Q: What does PBEsol give for Ba3LaO4 [I4/mmm]?
A: The incompressibility is 89 GPa.

Q: What does optB88-vdW give for sinoite (Si<sub>2</sub>N<sub>2</sub>O) (-1.5% biaxial strain parallel to (010))?
A: The calculated energy gap is 5.3 eV.